Computed values

1. monoclinic ZrIBr (Cm), temperature: 900, bands: hse06: Boltzmann transport at a constant relaxation time (r²SCAN's bands fitted to HSE06's, with spin-orbit coupling) thermopower of the undoped material at 900 K 46 μV/K
2. rhombohedral BiGeTe3 (R-3), temperature: 900, bands: hse06: Boltzmann transport at a constant relaxation time (r²SCAN's bands fitted to HSE06's, with spin-orbit coupling) thermopower of the undoped material at 900 K -68 μV/K